Calculated properties

## cyclo[C(CH₂CH₃)(SiCl₃)CHCHCHCH]* + * → cyclo[C(CH₂CH₃)(SiCl₂)CHCHCHCH]* + Cl* on NiSi(111) (Ni/Si-terminated)
RPBE//rev-vdW-DF2 results
barrier height from the adsorbed reactant to the transition state: 1.40 eV
transition-state energy relative to the gas-phase reactant: 1.33 eV

## InGaZnO₄ (amorphous, quench rate = 3 K/ps), In atom (bonded to 6 O; 3.42 Å from the defect) at interstitial H (charge -1; as H on metal; nearest metals Zn at 1.8 Å, In at 2.0 Å, Zn at 2.1 Å, Ga at 3.1 Å and Ga at 3.4 Å)
HSE06 on r2SCAN geometries results
remark: such values missed their lab check, which had only other elements; a learned potential made the glass; usually not the lowest form at this charge; includes a lasting rearrangement of the glass
C_Q(¹¹⁵In): 108 MHz

## amorphous Ga-Zn-O with Ga:Zn = 1:5, O atom (bonded to 3 Zn at 1.89 to 1.92 Å), defect-free, quenched sample 1
HSE06 on r2SCAN geometries results
remark: such values missed their lab check; a learned potential made the glass
electric quadrupole coupling constant C_Q of the O-17 nucleus: 4.58 MHz

## amorphous SiO₂ surface bearing 4.1 OH groups per nm², MoCl5 adsorbed on a full inhibitor layer of 2,2,6,6-tetramethyl-3,5-heptanedione (enol) (bound by Hthd + OH* → C11H19O2* + H2O; 1.4 per nm²), 1.45 nm² cell
HSE06-D3(BJ)//r2SCAN+rVV10 results
remark: not checked against measurements; one patch of a glass that a learned potential made; the reference layer relaxed to a lower form; the slab has a lower form
ΔE_ads for the molecularly adsorbed state (negative = stable): -0.81 eV

## bare RuAl(110), Cl atom (in Cl2Si; bonded to Si) of reacted SiCl4 (split into Cl2Si (on Ru) and 2 × Cl (on Al and Ru)), coverage 1.00 per nm²
PBEsol ΔSCF on r2SCAN+rVV10 geometries results
remark: its lab check passed, but had no case like this; other products may be lower
Cl 2p3/2 core-level binding energy relative to E_F (calibrated against one experimental peak): 199.25 eV

## Al₀.₂₅Ga₀.₇₅N grown pseudomorphically on GaN(0001), Al atom (bonded to 4 N at 1.83 to 2.29 Å; 2.7 Å from the defect's centre; 1.7 Å into the Al0.25Ga0.75N from the interface at the N face (000-1) of GaN) at an N vacancy (charge +3; 0.9 Å into the GaN from the interface at the N face (000-1) of GaN) in a stack
PBEsol ΔSCF on HSE06 geometries results
remark: atoms' shifts narrowly missed their lab check; one small model of the interface; the alloy is an ordered stand-in; the frozen core made Al's shifts 12% off in test molecules
Al 2p BE shift vs. the same atom without the defect: 1.45 eV
initial-state Al 2p binding energy shift relative to the same atom in the defect-free structure: 1.47 eV
screening part of the defect-induced Al 2p core-level shift (same atom, with vs. without the defect): -0.02 eV

## wurtzite BeO, cobalt incorporated on the beryllium sublattice
DD-RSH-CAM results
remark: less sure for a partly filled d or f shell; the host's gap may be too wide; this method missed its lab check
(+/0) level relative to the valence band maximum: 3.25 eV
(+/0) level's depth below the conduction band minimum: 8.42 eV
(0/−) level relative to the valence band maximum: 9.04 eV
(0/−) level's depth below the conduction band minimum: 2.64 eV
(−/2−) level relative to the valence band maximum: 10.76 eV
(−/2−) level's depth below the conduction band minimum: 0.91 eV

## diamond cubic Si in Fd-3m, C on Si's site next to interstitial N, charge -1, Cs symmetry, local vibrational mode: the highest of 5, an asymmetric Si-N-Si stretch
r²SCAN results
harmonic wavenumber shift Δν for ¹⁵N-for-¹⁴N substitution at the defect's nitrogen atom: -34.4 cm⁻¹

## the gas-phase dissociative ionization e⁻ + BH3(PH3) → BH3⁺ + PH3 + 2 e⁻
r2SCAN-D4//ωB97X-D3(BJ) results
remark: not checked against measurements
thermodynamic energy threshold E_thr at 0 K: 12.83 eV

## the reaction N2H4* → NH2NH* + H* on Ru(0001) precovered with 1.3 PhEt per nm², 1.59 nm² cell, PhEt: ethylbenzene
harmonic transition-state theory on RPBE//rev-vdW-DF2 results
remark: any barrier to entering the layer is left out
log10 of the reactive sticking coefficient at 300 °C, neglecting site blocking by the layer: -8.7

## m-HfO₂, nitrogen–carbon defect pair (N_O–C_O), charge +1, at a 3-fold site of O, C1 symmetry, local vibrational mode: the only one, mainly a stretch of N-C
r²SCAN results
remark: its lab check passed, but had no case like this
harmonic wavenumber shift Δν for ¹⁵N-for-¹⁴N substitution at the defect's nitrogen atom: -20.9 cm⁻¹
¹²C→¹³C isotope shift of the harmonic frequency for the defect's C atom: -32.5 cm⁻¹

## beta-Si₃N₄, phosphorus incorporated on the silicon sublattice, charge -1, atom: N with 2 Si at 1.74 Å and 1 P at 1.77 Å, 1.7 Å from the defect
HSE06 ΔSCF on r2SCAN geometries results
remark: such values missed their lab check
N 1s BE shift referenced to the same crystallographic site in the pristine host: -0.53 eV
ΔE_B(N 1s) relative to the perfect-crystal N site average: -0.43 eV

## gas-phase dissociative ionization e⁻ + Sn(O)Me → SnO + CH3⁺ + 2 e⁻
CCSD(T)//ωB97X-D3(BJ) results
remark: not checked against measurements
thermodynamic energy threshold E_thr at 0 K: 10.20 eV

## Si2N2O in Cmc21, F on O's site next to F on O's site, charge 0, atom: F with 2 Si at 1.76 to 1.81 Å, part of the defect
r²SCAN results
ground-state Bader charge of F: -0.92 e

## CO adsorbed at a hydroxylated β-Ga₂O₃(010) surface with 5.8 singly coordinated and 5.8 bridging OH per nm², coverage 0.73 per nm², intact
r2SCAN+rVV10 results
surface deformation energy: 0.07 eV
distortion energy of the adsorbate, E_dist,ads: 0.00 eV
interaction energy of the strained adsorbate and surface in the distortion/interaction analysis: -0.41 eV
nonlocal correlation contribution to the adsorption energy (dispersion): -0.16 eV
change in zero-point vibrational energy on adsorption: 0.05 eV
highest harmonic wavenumber of the adsorbate: 2200 cm⁻¹

## adatom of sulfur on the (110)-oriented copper surface, 1.8 S atoms/nm², most stable site
rev-vdW-DF2 results
z(S) − z(top atoms of clean surface): 1.09 angstrom
shortest d(S–Cu): 2.38 angstrom
Bader charge on S: -0.66 e

## wurtzite GaN in P6₃mc, No. 186, oxygen at an interstitial site, charge -2, atom: Ga with 1 O at 1.89 Å and 4 N at 2.02 to 2.05 Å, 1.9 Å from the defect
HSE06 ΔSCF on r2SCAN geometries results
remark: such values missed their lab check, which had only other elements
Ga 2p core-level binding energy shift from the defect-free crystal: -1.36 eV

## surface reaction MoO(OH)Br₂_ads → MoO₂Br₂_ads + H_ads on single-crystal Mo(111)
optB88-vdW//rev-vdW-DF2 results
remark: the same calculation in rev-vdW-DF2 missed its lab check; only an estimate, as no saddle converged
barrier height from the adsorbed reactant to the transition state: 0.58 eV

## zinc- and hafnium-codoped wurtzite Al₀.₇₅Sc₀.₂₅N, with 2.08% and 2.08% of cation sites occupied, respectively, stress-free, one quasi-random Al34Sc12HfZnN48 cell, single domain
GGA-PBEsol results
remark: the same calculation in r2SCAN+rVV10 missed its lab check
piezoelectric modulus d33: 18.7 pm/V
piezoelectric modulus d31: -7.0 pm/V
piezoelectric modulus d15: -3.1 pm/V
effective thin-film piezoelectric constant d33,f, clamped in plane, along c: 10.62 pm/V

## the reaction CuCl* → Cu* + Cl* on Al-terminated θ-CuAl2(001) precovered with 2.7 Al per nm², 1.46 nm² cell
harmonic transition-state theory on rev-vdW-DF2 results
remark: this method missed its lab check on clean surfaces' barriers; the surface itself rearranges; an adsorbed state may be short-lived; the saddle has no imaginary mode on a rigid slab
log10 of the rate constant of the forward reaction in s⁻¹ at 200 °C: 11.8
log10 of the rate constant of the forward reaction in s⁻¹ at 300 °C: 11.9
log10 of the rate constant of the forward reaction in s⁻¹ at 400 °C: 12.0

## H-covered 4H-SiC(0001) with bilayer steps, reaction NH2(g) + H* → NH3(g) (abstraction by a radical) at a surface C atom at a step's edge, 2.62 nm² cell
RPBE//r2SCAN+rVV10 results
remark: not checked against measurements
E_ads before reaction (negative = bound): 0.00 eV
ΔE_rxn from the separated reactants to the separated products: -0.51 eV
reaction energy from separated reactants to adsorbed products, before desorption: -0.48 eV
E_des (product): -0.03 eV

## Os in P63/mmc, free-standing 1.08 nm thick (0001) film, 5 atomic layers, 300 K, current along [11-20]
PBEsol + non-self-consistent spin-orbit coupling on rescaled r2SCAN geometries results
remark: not checked against measurements
ballistic Landauer conductance per width: 20.9 G₀/nm
Sharvin conductance per unit area: 1.50 ×10¹⁵ S/m²
(G_bal/A)/(G_bal/A)_bulk: 1.33
fraction of bulk conductivity at the same constant scattering time: 1.05

## tantalum nitride TaN in P-6m2, No. 187, WC-type structure, under a constant hydrostatic tension of 2 GPa, in tension along [0001], other stresses relaxed, stress and strain counted from the hydrostatic state
RPBE results
remark: past the first instability in r2SCAN
true stress σ at a tensile strain of 17.5%: 83.1 GPa
true stress σ at a tensile strain of 20%: 89.3 GPa
true stress σ at a tensile strain of 22.5%: 94.3 GPa
true stress σ at a tensile strain of 25%: 98.0 GPa
true stress σ at a tensile strain of 27.5%: 100.7 GPa
true stress σ at a tensile strain of 30%: 102.1 GPa

## aqueous [Co(CH5N)(H2O)5]²⁺, octahedral, quartet, ligand bound by 1 amine N; ligand, in any protonation state: methylamine
ωB97M-V/SMD//B3LYP-D4 with no outer waters results
HOMO energy level (E_HOMO): -9.990 eV
LUMO energy level (E_LUMO, potentially a diffuse state): 0.421 eV
gas-to-solution transfer energy (continuum solvent model): -868.7 kJ/mol
dipole moment relative to the centre of mass: 1.77 D

## interstitial O in amorphous In-Ga oxide (In:Ga = 2:1), at a site where it rests at charge 0 as a peroxide ion, with O bonded to Ga at 1.90 Å, In at 2.28 Å, and O bonded to Ga at 1.89 Å, In at 2.48 Å
HSE results
remark: a learned potential made the glass; not checked against measurements, and a related check on crystals missed; the RPA puts such levels lower in energy; one site in one model
(0/2−) level's depth below the conduction band minimum: 0.66 eV

## clean W(110) surface, reaction HfCp(OMe)3 → Hf(C5H5)(OMe)2* + OMe* (HfCp(OMe)3 = (cyclopentadienyl)trimethoxohafnium) at a full inhibitor layer of (dimethylamino)trimethylsilane (bound by SiMe3(NMe2) → SiC5H14N* + ½ H2; 2.0 per nm²), 1.48 nm² cell
optB88-vdW//r2SCAN+rVV10 results
remark: not checked against measurements; from a constrained structure, not a true saddle; its electronic state is in doubt; the inhibitors move aside, over an unknown barrier
saddle-point energy relative to the isolated reactants: 1.14 eV
activation barrier from the adsorbed state: 2.05 eV
E_TS(inhibited) − E_TS(uninhibited), each at its best site: 3.95 eV

## gaseous GaMe3(OH2), name: aquatrimethylgallium
ωB97X-D3(BJ) results
minimum Ga–C distance between central atom and ligand: 1.976 angstrom
max. central atom-ligand distance d(Ga-C): 1.988 angstrom
interatomic distance d(Ga-O): 2.260 angstrom
θ_min(C–Ga–C): 118 degrees
maximum C–Ga–C valence angle: 119 degrees
narrowest C–Ga–O angle: 94 degrees

## 4-hydroxypent-3-en-2-one adsorbed on the bare Rh(111) surface, coverage 1.01 per nm², intact
r2SCAN+rVV10 results
adsorbate charge state from Bader charge analysis (net charge, electron gain negative): -0.44 e
ΔWF on adsorption: -0.87 eV

## anatase (TiO₂), platinum at an interstitial site
r²SCAN results
r_min(Pt–O), charge state q = +5: 1.92 angstrom
r_min(Pt–O), charge state q = +4: 1.98 angstrom

## amorphous multicomponent oxide with In, Ga and Zn cations in a mole ratio of 1:2:1, O atom (bonded to 1 In, 2 Ga and 1 Zn at 1.85 to 2.49 Å), defect-free, quenched sample 3
r2SCAN with semicore states results
remark: such values missed their lab check; a learned potential made the glass
electric quadrupole coupling constant C_Q of the O-17 nucleus: 2.22 MHz

## amorphous multicomponent oxide with In, Ga and Zn cations in a mole ratio of 2:1:2, O atom (bonded to 1 In, 1 Ga and 1 Zn; 3.34 Å from the defect) at an O vacancy holding two H (charge +2; as one H on metal and a hydroxyl; the missing O was bonded to 2 In, 1 Ga and 1 Zn; nearest metals Zn at 1.9 Å, In at 2.2 Å, Ga at 2.4 Å, In at 2.6 Å and Zn at 3.2 Å)
r²SCAN results
remark: such values missed their lab check; a learned potential made the glass
electric quadrupole coupling constant C_Q of the O-17 nucleus: 4.44 MHz
asymmetry η_Q of the quadrupole coupling tensor: 0.24

## electron-attachment-induced CHF loss from gas-phase C₂HF₃ giving CF₂⁻, parent molecule: trifluoroethylene
PBE0-D3(BJ)//ωB97X-D3(BJ) results
remark: not checked against measurements
thermodynamic energy threshold E_thr at 0 K: 4.67 eV